We ran r2SCAN+D3(BJ) on ZrSeTe in P2$_{1}$/m and found that its ρ$_{calc}$ is 5.734 g/cm^3, its nearest-neighbor distance averaged over all atoms is 2.752 Å, its cell length a is 6.586 Å, its unit-cell edge length b is 3.890 Å, its cell length c is 6.735 Å and its angle between the a and c axes of the conventional cell is 91.78 °.
When Zr3PtS8 in P-3m1 is calculated with r2SCAN+D3(BJ), the ρ$_{calc}$ is 4.651 g/cm^3, the nearest-neighbor distance averaged over all atoms is 2.518 Å, the cell length a is 3.632 Å and the average distance from the Zr site to its 6 nearest neighbors is 2.555 Å.
When ZnBiAsO$_{5}$ in P$\bar{1}$ is calculated with HSE, the ρ$_{calc}$ is 6.555 g/cm^3, the nearest-neighbor distance averaged over all atoms is 1.825 Å, the cell length a is 5.241 Å, the unit-cell edge length b is 6.956 Å, the cell length c is 6.919 Å and the average distance from the Zn site to its 6 nearest neighbors is 2.151 Å.
When L10 FeNi is calculated with GGA-PBEsol, the ρ$_{calc}$ is 8.835 g/cm^3, the nearest-neighbor distance averaged over all atoms is 2.468 Å, the cell length a is 2.468 Å, the cell length c is 3.535 Å and the average distance from the Ni site to its 12 nearest neighbors is 2.478 Å. In experiments on FeNi (P4/mmm), a = 2.533, c = 3.582 Å (tetrataenite, X-ray diffraction). In experiments on FeNi (tetrataenite, P4/mmm), the density is 8.28 g/cm³.
When Ru4Rh in I4/m is calculated with r²SCAN, the ρ$_{calc}$ is 12.35 g/cm^3, the nearest-neighbor distance averaged over all atoms is 2.642 Å, the cell length a is 5.996 Å, the cell length c is 3.793 Å and the average distance from the Ru site to its 12 nearest neighbors is 2.680 Å.
When CoAl$_{7}$ in Fm$\bar{3}$m is calculated with r²SCAN, the ρ$_{calc}$ is 3.513 g/cm^3, the nearest-neighbor distance averaged over all atoms is 2.746 Å, the cell length a is 7.767 Å and the average distance from the Al site to its 12 nearest neighbors is 2.746 Å.
We ran HSE06+D3 on Si2S3Se in P1 (P1 order) and found that its ρ$_{calc}$ is 2.352 g/cm^3, its nearest-neighbor distance averaged over all atoms is 2.150 Å, its cell length a is 6.516 Å, its unit-cell edge length b is 6.526 Å and its cell length c is 7.939 Å.
We ran HSE on Mg$_{2}$Mn$_{2}$S$_{3}$Te in R3m and found that its ρ$_{calc}$ is 3.158 g/cm^3, its nearest-neighbor distance averaged over all atoms is 2.486 Å, its cell length a is 4.142 Å, its cell length c is 40.59 Å and its average distance from the Mn site to its 4 nearest neighbors is 2.487 Å.
When Cd2SeS in Pmc21 is calculated with HSE, the ρ$_{calc}$ is 5.117 g/cm^3, the nearest-neighbor distance averaged over all atoms is 2.580 Å, the cell length a is 4.258 Å, the unit-cell edge length b is 7.380 Å, the cell length c is 6.935 Å and the average distance from the Cd site to its 4 nearest neighbors is 2.607 Å.
When CoRu$_{5}$ in Amm2 is calculated with GGA-PBEsol, the ρ$_{calc}$ is 12.17 g/cm^3, the nearest-neighbor distance averaged over all atoms is 2.594 Å, the cell length a is 4.195 Å, the unit-cell edge length b is 2.668 Å, the cell length c is 13.76 Å and the average distance from the Ru site to its 12 nearest neighbors is 2.631 Å.
When PrFeSi in P4/nmm is calculated with GGA-PBEsol, the ρ$_{calc}$ is 7.338 g/cm^3, the nearest-neighbor distance averaged over all atoms is 2.493 Å, the cell length a is 3.976 Å, the cell length c is 6.437 Å and the average distance from the Fe site to its 4 nearest neighbors is 2.309 Å. Experiment gives it a = 4.072, c = 6.927 Å (PbFCl type).
We ran GGA-PBEsol on RuCo$_{5}$ in Cmmm and found that its ρ$_{calc}$ is 10.21 g/cm^3, its nearest-neighbor distance averaged over all atoms is 2.450 Å, its cell length a is 3.504 Å, its unit-cell edge length b is 10.48 Å, its cell length c is 3.503 Å and its average distance from the Ru site to its 12 nearest neighbors is 2.488 Å.
We ran GGA-PBEsol on Mn$_{4}$CoGa in C2/m (remark: doubtful) and found that its ρ$_{calc}$ is 8.576 g/cm^3, its nearest-neighbor distance averaged over all atoms is 2.403 Å, its cell length a is 7.972 Å, its unit-cell edge length b is 3.621 Å, its cell length c is 4.974 Å and its angle between the a and c axes of the conventional cell is 110.0 °.
When VNi in R-3m is calculated with r²SCAN, the ρ$_{calc}$ is 7.742 g/cm^3, the nearest-neighbor distance averaged over all atoms is 2.537 Å, the cell length a is 2.537 Å, the cell length c is 12.66 Å and the minimum distance from Ni to any other atom is 2.537 Å.
We ran GGA-PBEsol on CoAgRu$_{5}$ in R3m and found that its ρ$_{calc}$ is 11.84 g/cm^3, its nearest-neighbor distance averaged over all atoms is 2.592 Å, its cell length a is 2.667 Å, its cell length c is 45.92 Å and its average distance from the Ru site to its 12 nearest neighbors is 2.662 Å.
We ran r²SCAN on WCu3 in Fm-3m (-3.6% biaxial strain in the (001) plane) and found that its ρ$_{calc}$ is 12.33 g/cm^3, its nearest-neighbor distance averaged over all atoms is 2.546 Å, its minimum first-shell distance around Cu is 2.546 Å, its maximum first-shell Cu–neighbour separation r$_{max}$ is 2.546 Å and its relative change in the (001) interplanar spacing is 7.685 %.
When Cu$_{2}$In$_{2}$SnSb in R3m is calculated with r²SCAN, the ρ$_{calc}$ is 7.602 g/cm^3, the nearest-neighbor distance averaged over all atoms is 2.734 Å, the cell length a is 4.469 Å, the cell length c is 22.63 Å and the average distance from the Cu site to its 8 nearest neighbors is 2.769 Å.
When Y$_{3}$Mn$_{4}$Ge$_{4}$ in Immm is calculated with r²SCAN, the ρ$_{calc}$ is 6.108 g/cm^3, the nearest-neighbor distance averaged over all atoms is 2.702 Å, the cell length a is 4.172 Å, the unit-cell edge length b is 7.204 Å, the cell length c is 14.06 Å and the average distance from the Mn site to its 5 nearest neighbors is 2.635 Å.
When Hf$_{2}$Ga$_{3}$ in P$\bar{1}$ is calculated with r²SCAN, the ρ$_{calc}$ is 10.53 g/cm^3, the nearest-neighbor distance averaged over all atoms is 2.729 Å, the cell length a is 3.736 Å, the unit-cell edge length b is 5.218 Å, the cell length c is 5.284 Å and the average distance from the Hf site to its 9 nearest neighbors is 2.924 Å.
When ZrNbGaC in P3m1 (ordering with P3m1 symmetry, 33% of pairs unlike) is calculated with r²SCAN, the ρ$_{calc}$ is 7.090 g/cm^3, the nearest-neighbor distance averaged over all atoms is 2.391 Å, the cell length a is 3.214 Å and the cell length c is 27.84 Å.
When C$_{4}$H$_{5}$N$_{3}$Se$_{5}$ in P$\bar{1}$ is calculated with rVV10, the ρ$_{calc}$ is 3.055 g/cm^3, the nearest-neighbor distance averaged over all atoms is 1.433 Å, the cell length a is 7.431 Å, the unit-cell edge length b is 8.004 Å, the cell length c is 10.07 Å and the mean first-shell distance at the Se site is 1.711 Å.
When Zn3Pb5S8 in Pm is calculated with HSE, the ρ$_{calc}$ is 5.706 g/cm^3, the nearest-neighbor distance averaged over all atoms is 2.496 Å, the cell length a is 8.516 Å, the unit-cell edge length b is 3.982 Å, the cell length c is 13.44 Å and the angle between the a and c axes of the conventional cell is 108.1 °.
When K$_{5}$PtCuO$_{2}$ in P4/mmm is calculated with r²SCAN, the ρ$_{calc}$ is 3.124 g/cm^3, the nearest-neighbor distance averaged over all atoms is 2.563 Å, the cell length a is 5.307 Å, the cell length c is 9.173 Å and the average distance from the Cu site to its 12 nearest neighbors is 3.765 Å.
When CaPbSn$_{2}$O$_{6}$ in Pmm2 is calculated with r²SCAN, the ρ$_{calc}$ is 7.143 g/cm^3, the nearest-neighbor distance averaged over all atoms is 2.122 Å, the cell length a is 4.044 Å, the unit-cell edge length b is 8.112 Å, the cell length c is 4.115 Å and the minimum distance from Pb to any other atom is 2.534 Å.
When Ta2Co2AlAs in Pmn21 is calculated with HSE, the ρ$_{calc}$ is 10.70 g/cm^3 and the nearest-neighbor distance averaged over all atoms is 2.418 Å.
When Ba$_{2}$RhZnSe$_{6}$ in Fm$\bar{3}$m is calculated with r²SCAN, the ρ$_{calc}$ is 5.934 g/cm^3, the nearest-neighbor distance averaged over all atoms is 2.714 Å, the cell length a is 10.09 Å and the average distance from the Rh site to its 6 nearest neighbors is 2.494 Å.
When Fe$_{6}$PtGe in P4/mmm is calculated with GGA-PBEsol, the ρ$_{calc}$ is 10.48 g/cm^3, the nearest-neighbor distance averaged over all atoms is 2.515 Å, the cell length a is 3.742 Å and the average distance from the Pt site to its 8 nearest neighbors is 2.565 Å.
We ran r2SCAN+rVV10 on CdCu2ZnO4 in Imm2 and found that its ρ$_{calc}$ is 6.129 g/cm^3, its nearest-neighbor distance averaged over all atoms is 1.972 Å, its cell length a is 5.540 Å, its unit-cell edge length b is 5.556 Å, its cell length c is 6.495 Å and its average distance from the Cu site to its 4 nearest neighbors is 1.936 Å.
We ran r2SCAN+D3(BJ) on Te$_{3}$P$_{4}$ in R$\bar{3}$m and found that its ρ$_{calc}$ is 5.399 g/cm^3, its nearest-neighbor distance averaged over all atoms is 2.632 Å, its cell length a is 3.778 Å, its cell length c is 75.63 Å and its mean first-shell distance at the P site is 2.649 Å.
We ran r²SCAN on Sc$_{3}$GaO in C2/c and found that its ρ$_{calc}$ is 4.110 g/cm^3, its nearest-neighbor distance averaged over all atoms is 2.229 Å, its cell length a is 5.883 Å, its unit-cell edge length b is 10.66 Å, its cell length c is 5.843 Å and its angle between the a and c axes of the conventional cell is 103.3 °.
We ran r²SCAN on Sc4TiMnCo6 in P-3m1 (remark: doubtful) and found that its ρ$_{calc}$ is 6.046 g/cm^3, its nearest-neighbor distance averaged over all atoms is 2.577 Å, its cell length a is 5.062 Å, its cell length c is 7.876 Å and its average distance from the Co site to its 12 nearest neighbors is 2.707 Å.
When ScB3N4 in P-43m is calculated with HSE, the ρ$_{calc}$ is 3.576 g/cm^3, the nearest-neighbor distance averaged over all atoms is 1.689 Å, the cell length a is 3.957 Å and the average distance from the B site to its 4 nearest neighbors is 1.656 Å.